{"formula": "a-Al2O3 with an OH site density of 7.2 sites/nm²", "case": "reaction Mo(MeCp)(CO)2(NO) → Mo(MeCp)(CO)(NO)* + CO (Mo(MeCp)(CO)2(NO) = dicarbonyl(methylcyclopentadienyl)(nitrosyl)molybdenum) at a full inhibitor layer of aniline (bound by aniline + OH* → C6H6N* + H2O; 4.5 per nm²), less one molecule per cell,, 1.11 nm² cell", "xc": "r²SCAN+rVV10", "remark": "not checked against measurements; a higher saddle may lie on the way; from a constrained structure, not a true saddle; one patch of a glass that a learned potential made; the constraint may raise the top; the slab has a lower form; the true top may be higher", "apparent barrier (transition state vs. separated reactants) [eV]": 2.89, "Ea from the adsorbed state [eV]": 3.53, "ΔE‡ shift of the TS level by the inhibitor (inhibited − uninhibited, best site on each) [eV]": 2.78}
{"formula": "methylated amorphous SiO2 (a model of SiOCH), with 2.8 Si-CH3 and 1.4 OH per nm²", "case": "reaction [C4H9O3P]H* + MoCl5 → [C4H9O3P]MoCl4* + HCl at a full inhibitor layer of butylphosphonic acid (bound by BuPO3H2 + OH* → PC4H10O3* + H2O; 0.7 per nm²), 1.45 nm² cell", "xc": "rev-vdW-DF2//r²SCAN+rVV10", "remark": "not checked against measurements; one patch of a glass that a learned potential made; the slab may have a lower form", "apparent barrier (transition state vs. separated reactants) [eV]": -0.48, "Ea from the adsorbed state [eV]": 0.83}
{"formula": "bare (0001) face of ruthenium", "case": "reaction Ru(dmbd)(CO)3 → C9H9O3Ru* + H* (by C-H scission; Ru(dmbd)(CO)3 = tricarbonyl(2,3-dimethylbutadiene)ruthenium) at a full inhibitor layer of butanal (bound by butanal → C4H7O* + ½ H2; 3.8 per nm²), less one molecule per cell,, 1.57 nm² cell", "xc": "r²SCAN+rVV10", "remark": "not checked against measurements", "apparent barrier (transition state vs. separated reactants) [eV]": -0.01, "Ea from the adsorbed state [eV]": 1.20, "ΔE‡ shift of the TS level by the inhibitor (inhibited − uninhibited, best site on each) [eV]": 3.84, "final-state energy with products adsorbed, relative to reactants at infinite separation [eV]": -0.75}
{"formula": "amorphous Si3N4 with 4.3 NH2 and 4.3 NH per nm²", "case": "reaction [C5H7O2]* + Hf(OiPr)4 → OiPr* + [C5H7O2]Hf(OiPr)3 (Hf(OiPr)4 = tetraisopropoxohafnium) at a full inhibitor layer of acetylacetone (enol) (bound by Hacac + NH2* → C5H7O2* + NH3; 3.4 per nm²), 1.16 nm² cell", "xc": "HSE06-D3(BJ)//r²SCAN+rVV10", "remark": "not checked against measurements; from a constrained structure, not a true saddle; its edge-sharing tetrahedra may be unusually reactive; one patch of a glass that a learned potential made; the slab has a lower form", "apparent barrier (transition state vs. separated reactants) [eV]": 4.69}
{"formula": "a-TiO2 with an OH site density of 4.1 sites/nm²", "case": "reaction MoCl5 → MoCl4* + Cl* at a full inhibitor layer of butylphosphonic acid (bound by BuPO3H2 + OH* → PC4H10O3* + H2O; 3.4 per nm²), 1.46 nm² cell", "xc": "rev-vdW-DF2//r²SCAN+rVV10", "remark": "not checked against measurements; a higher saddle may lie on the way; an unconfirmed saddle; one patch of a glass that a learned potential made", "apparent barrier (transition state vs. separated reactants) [eV]": 0.80, "Ea from the adsorbed state [eV]": 1.48, "ΔE‡ shift of the TS level by the inhibitor (inhibited − uninhibited, best site on each) [eV]": 1.90}
{"formula": "amorphous HfO2 with 6.7 OH per nm²", "case": "reaction [C2H5O]* + HfCp(NMe2)3 → NMe2* + [C2H5O]Hf(C5H5)(NMe2)2 (HfCp(NMe2)3 = (cyclopentadienyl)tris(dimethylamido)hafnium) at a full inhibitor layer of ethanol (bound by EtOH + OH* → C2H5O* + H2O; 5.9 per nm²), less one molecule per cell,, 1.19 nm² cell", "xc": "rev-vdW-DF2//r²SCAN+rVV10", "remark": "not checked against measurements; a higher saddle may lie on the way; from a constrained structure, not a true saddle; one patch of a glass that a learned potential made; the constraint may raise the top", "apparent barrier (transition state vs. separated reactants) [eV]": 2.38, "Ea from the adsorbed state [eV]": 3.17}
{"formula": "bare (110) face of molybdenum", "case": "reaction Mo(cht)(CO)3 → Mo(cht)(CO)2* + CO* (Mo(cht)(CO)3 = tricarbonyl(cycloheptatriene)molybdenum) at a full inhibitor layer of aniline (bound by aniline → C6H6N* + ½ H2; 2.6 per nm²), 1.54 nm² cell", "xc": "rev-vdW-DF2//r²SCAN+rVV10", "remark": "not checked against measurements; a higher saddle may lie on the way; from a constrained structure, not a true saddle", "apparent barrier (transition state vs. separated reactants) [eV]": 1.41, "ΔE‡ shift of the TS level by the inhibitor (inhibited − uninhibited, best site on each) [eV]": 6.35}
{"formula": "amorphous HfSiO4", "case": "reaction Hf-O + HCl → Hf-Cl + H-O of one molecule with one Hf-O bond, at one 2.16 Å bond picked as typical, with the attacked Hf bonded to 7 O, and the leaving O to 1 Si and 2 Hf at angles of 91° and 137° to the bond", "xc": "r²SCAN+rVV10", "remark": "barely checked against measurements; a learned potential made the glass; probably about 0.2 eV too low, to judge by coupled cluster on molecules; the search is unsure in glasses with a metal; the attacked bond doesn't fully break", "energy of the transition state with respect to the separated reactants (free molecule and glass) [eV]": 0.40, "E_act with respect to the molecule's most favorable state next to the bond [eV]": 0.41}
{"formula": "bare (110) face of tungsten", "case": "reaction Mo(NtBu)2(NMe2)2 → Mo(NtBu)2(NMe2)* + NMe2* (Mo(NtBu)2(NMe2)2 = bis(tert-butylimido)bis(dimethylamido)molybdenum) at a full inhibitor layer of acetic acid (bound by AcOH → C2H3O2* + ½ H2; 7.4 per nm²), less one molecule per cell,, 1.48 nm² cell", "xc": "r²SCAN+rVV10", "remark": "not checked against measurements; from a constrained structure, not a true saddle; the inhibitors move aside, over an unknown barrier", "apparent barrier (transition state vs. separated reactants) [eV]": 3.90, "Ea from the adsorbed state [eV]": 4.51, "ΔE‡ shift of the TS level by the inhibitor (inhibited − uninhibited, best site on each) [eV]": 9.34}
{"formula": "pristine (100) surface of TiN", "case": "reaction Ru(tmm)(CO)3 → Ru(tmm)(CO)2* + CO* (Ru(tmm)(CO)3 = tricarbonyl(trimethylenemethane)ruthenium) at a full inhibitor layer of N,N-dimethylaniline (bound by PhNMe2 → C8H10N* + ½ H2; 2.2 per nm²), 1.78 nm² cell", "xc": "optB88-vdW//r²SCAN+rVV10", "remark": "not checked against measurements", "apparent barrier (transition state vs. separated reactants) [eV]": 1.27, "ΔE‡ shift of the TS level by the inhibitor (inhibited − uninhibited, best site on each) [eV]": 1.85, "final-state energy with products adsorbed, relative to reactants at infinite separation [eV]": 0.58}
{"formula": "bare (111) face of copper", "case": "reaction HfCl4 → HfCl3* + Cl* at a full inhibitor layer of diethyl sulfide (bound by Et2S → C4H9S* + ½ H2; 2.7 per nm²), less one molecule per cell,, 1.48 nm² cell", "xc": "r²SCAN+rVV10", "remark": "not checked against measurements; the inhibitors move aside, over an unknown barrier", "apparent barrier (transition state vs. separated reactants) [eV]": -1.43, "Ea from the adsorbed state [eV]": 0.15, "ΔE‡ shift of the TS level by the inhibitor (inhibited − uninhibited, best site on each) [eV]": -0.32, "final-state energy with products adsorbed, relative to reactants at infinite separation [eV]": -1.54}
{"formula": "LaAlO3 in the amorphous state", "case": "reaction La-O + NH3 → La-NH2 + H-O of one molecule with one La-O bond, at one 2.33 Å bond picked as typical, with the attacked La bonded to 7 O, and the leaving O to 1 Al and 2 La at angles of 98° and 131° to the bond", "xc": "r²SCAN+rVV10", "remark": "barely checked against measurements; a learned potential made the glass; other bonds change too; probably about 0.2 eV too low, to judge by coupled cluster on molecules; the search is unsure in glasses with a metal", "energy of the transition state with respect to the separated reactants (free molecule and glass) [eV]": 1.69, "E_act with respect to the molecule's most favorable state next to the bond [eV]": 0.24}
{"formula": "amorphous silicon oxyfluoride (SiOF) whose F atomic fraction is 7% (represented by Si36F8O68)", "case": "reaction Si-O + H2O → Si-OH + H-O of one molecule with one Si-O bond, at one 1.63 Å bond picked as typical, with the attacked Si bonded to 4 O, and the leaving O to 2 Si at an angle of 130° to the bond", "xc": "r²SCAN+rVV10", "remark": "barely checked against measurements; the glass is a bond-switching model; probably about 0.2 eV too low, to judge by coupled cluster on molecules", "energy of the transition state with respect to the separated reactants (free molecule and glass) [eV]": 1.31, "E_act with respect to the molecule's most favorable state next to the bond [eV]": 1.07}
{"formula": "non-crystalline SiOₓ of composition x = 1.5 (Si44O66 cell)", "case": "reaction Si-Si + HF → Si-F + H-Si of one molecule with one Si-Si bond, at one 2.42 Å bond picked for a low transition state, with the attacked Si bonded to 2 O and 2 Si, and the leaving Si to 2 O and 2 Si at angles of 101°, 105° and 125° to the bond", "xc": "rev-vdW-DF2 on r²SCAN+rVV10 geometries", "remark": "barely checked against measurements; the glass is a bond-switching model; other bonds change too; probably about 0.2 eV too low, to judge by coupled cluster on molecules", "energy of the transition state with respect to the separated reactants (free molecule and glass) [eV]": 0.67, "E_act with respect to the molecule's most favorable state next to the bond [eV]": 1.01}
{"formula": "bare TiSi2(001) in the C54 phase", "case": "reaction Hf(OiPr)4 → C12H27HfO4* + H* (by C-H scission; Hf(OiPr)4 = tetraisopropoxohafnium), 1.57 nm² cell", "xc": "optB88-vdW//r²SCAN+rVV10", "remark": "r2SCAN+rVV10 missed its lab check on barriers; the slab has a lower form", "apparent barrier (transition state vs. separated reactants) [eV]": -2.96}
{"formula": "amorphous organosilicate dielectric (SiCOH) averaging 0.67 methyl groups per silicon atom (simulated as Si27C18O45H54)", "case": "reaction Si-CH3 + H2O → Si-OH + CH4 of one molecule with one Si-CH3 bond, at one 1.84 Å bond picked as typical, with the attacked Si bonded to 3 O and 1 C, and the leaving C to 3 H and 1 Si at angles of 109°, 110° and 113° to the bond", "xc": "PBE0-D3(BJ) on r²SCAN+rVV10 geometries", "remark": "barely checked against measurements; the glass is a bond-switching model; probably about 0.2 eV too low, to judge by coupled cluster on molecules", "energy of the transition state with respect to the separated reactants (free molecule and glass) [eV]": 1.86, "E_act with respect to the molecule's most favorable state next to the bond [eV]": 2.19}